| crystal | case | functional | remark | energy relative to the polar form [meV per 4-atom cell] |
|---|---|---|---|---|
| SnS-type SnGeSSe monolayer with an upper Ge–Se sublayer and a lower Sn–S sublayer | in a form that is relaxed from a start with the two planes slid opposite ways, and the metals close together between the chalcogens, on the polar form's lattice | PBEsol | not checked against measurements | 256.08 |
| an SnS-type monolayer of SiTe | in a form with no polar shift, on its own relaxed lattice | r²SCAN | not checked against measurements; the gap closes away from the polar form, so it's sensitive to the k-mesh; the gap closes, so it's sensitive to the k-mesh | 114.84 |
| an SnS-type monolayer of Sn2SeTe (Sn and Se above, Sn and Te below) | in a form with no polar shift, on the polar form's lattice | r2SCAN+rVV10 | not checked against measurements | 101.63 |
| an SnS-type monolayer of Si2STe (Si and S above, Si and Te below) | in a form with the cell's two metals shifted opposite ways, on the polar form's lattice | r²SCAN | not checked against measurements; the gap closes away from the polar form, so it's sensitive to the k-mesh | 326.17 |